NaRhS2 [P-3m1], (11-20) face, 10.8 Å slab
functional: HSE12s
CBM depth below vacuum: 4.0 eV

ScNbCo2Sb2 [Pmn2_1], (100) face, 10.5 Å slab
functional: HSE06
CBM depth below vacuum: 3.8 eV

Li2HfCl6 [R-3], two-dimensional crystal, 2-layer stack
functional: r2SCAN+D3(BJ)
CBM depth below vacuum: 3.8 eV

Hf2PtSe3Te3 [Cm], two-dimensional crystal, thickness 1 layer
functional: HSE06+D3
remark: doubtful: the cells may differ in a second way, such as a distortion that only some of them made, so their differences needn't come from the stated change
CBM depth below vacuum: 4.2 eV

AgZn2GaS4 [I-42m], (100) surface, 5.5 Å film
functional: r²SCAN
CBM depth below vacuum: 4.2 eV

VPt3S2Se6 [Pm], two-dimensional crystal, 2-layer stack
functional: r2SCAN+D3(BJ)
CBM depth below vacuum: 5.3 eV

ScAgF4 [P2_1/c], (010) face, 12.9 Å slab
functional: PBEsol
CBM depth below vacuum: 4.2 eV

Rb3CoH6 [Fm-3m], (110) surface, 8.9 Å film
functional: HISS+SOC
CBM depth below vacuum: 1.5 eV

Hg2Zn3S4Se [Cm], (010) face, 3.9 Å slab
functional: PBEsol
CBM depth below vacuum: 3.9 eV

ZrTi3Se8, two-dimensional crystal
functional: LDA
remark: doubtful: the k-points may have missed a band edge, or a crossing of bands
CBM depth below vacuum: 5.5 eV

RbNa2Bi [Pmmn], (010) face, 10.8 Å slab
functional: OFR2
CBM depth below vacuum: 2.4 eV

GaAlSeS [P3m1], sheet, 2 layers
functional: N12-SX
remark: doubtful
CBM depth below vacuum: 3.1 eV

K2Pb2AsSb [P3m1], (11-20) face, 8.8 Å slab
functional: rSCAN
CBM depth below vacuum: 2.5 eV

Mg2Cd3S5 [I-4m2], (100) face, 8.2 Å slab
functional: HSE06
CBM depth below vacuum: 3.6 eV

Nb2Sn3S10 [C2/m], sheet, 1 layer
functional: HSE06+D3(BJ)
CBM depth below vacuum: 5.5 eV

IrSbAs [P2_1/c], (100) face, 11.6 Å slab
functional: PBEsol
CBM depth below vacuum: 4.7 eV